Calculated properties

## F-covered amorphous HfO2 (6.7 F atoms/nm²), reaction HfH3* + F* + H2(g) → HfH4* + HF(g) at a top Hf atom (originally bonded to 5 F and 1 O), surface area of 1.19 nm² per cell
ωB97M-V//r²SCAN+rVV10 results
remark: not checked against measurements; one patch of a glass that a learned potential made; the surface is metastable, as it has a lower form
ligand-uptake reaction energy: 2.14 eV

## amorphous Al2O3 with 7.2 F per nm², reaction Al(acac)* + F* + Sn(acac)2(g) → Al(acac)2* + SnF(acac)(g) at a top Al atom (originally bonded to 2 O and 2 F), 1.11 nm² cell
ωB97M-V//r²SCAN+rVV10 results
remark: not checked against measurements; crowded by its periodic images; one patch of a glass that a learned potential made; the surface is metastable, as it has a lower form
ligand-uptake reaction energy: -0.34 eV